Computed values

We ran r²SCAN on Hf5ScN3 (C2/m, No. 12) and found that its free-carrier plasma frequency is 2.89 eV, its root-mean-square Fermi velocity is 3.64 ×10⁵ m/s, its λ × ρ0 is 23.0 ×10⁻¹⁶ Ω m², its minimum plasma energy ħω_p is 2.42 eV, its maximum plasma frequency is 3.54 eV and its resistivity scaling figure of merit ρλ for the best axis is 15.6 ×10⁻¹⁶ Ω m².

We ran r²SCAN on Ga2Ni6Er3 (Im-3m, No. 229) and found that its elastic constant C11 is 176 GPa, its elastic constant C12 is 86.2 GPa and its elastic constant C44 is 75.3 GPa.

When C12H11ClN2O8 (C2/c) is calculated with r2SCAN+rVV10, the E_f is -0.32 eV/atom.

We ran r2SCAN+rVV10 on C13H15NO4 (P-1, No. 2) and found that its elastic constant C24 is 1.5 GPa, its elastic constant C25 is 1.0 GPa, its elastic constant C26 is 4.0 GPa, its elastic constant C34 is -0.6 GPa, its elastic constant C35 is -4.2 GPa and its elastic constant C36 is 2.4 GPa.